Within revPBE, cubic PbZrO3 (space group Pm-3m) is found to have a conduction-band effective mass of 0.28 m₀. LiBO2 (space group P2_1/c) was studied in revPBE+D3, where its conduction-band effective mass equals 0.64 m₀. Within SCAN, CdSc2O4 (cadmium scandium oxide) (space group Fd-3m) is found to have a conduction-band effective mass of 0.37 m₀. Zn6SeTe5 (space group P3m1) (-1% uniaxial strain along [1-100]) was studied in DFT (r2SCAN), where its conduction-band effective mass equals 0.17 m₀. Within DFT (r2SCAN), CdZn3S4 (space group Amm2) is found to have a conduction-band effective mass of 0.18 m₀. Within DFT (PBEsol), TaSbO5 (space group P2/m) is found to have a conduction-band effective mass of 0.29 m₀. Within DFT (PBE), SrSnO2 (strontium tin oxide) (space group P4mm) is found to have a conduction-band effective mass of 0.37 m₀. PbCd4S5 (lead cadmium sulfide) (space group C2/m) was studied in DFT (PBEsol), where its conduction-band effective mass equals 0.28 m₀. Within optB88-vdW, PbF4 (lead fluoride) (space group I4/mmm) (P = 2 GPa) is found to have a conduction-band effective mass of 0.54 m₀. Within DFT-LDA, CaHgGeSe3 (space group P-6) is found to have a conduction-band effective mass of 1.45 m₀. MgCd3S2Se2 (space group Cm) was studied in PW91, where its conduction-band effective mass equals 0.13 m₀. Within PBE+U, PbSrTi2O6 (lead strontium titanium oxide) (space group P4mm) (remark: doubtful) is found to have a conduction-band effective mass of 0.77 m₀.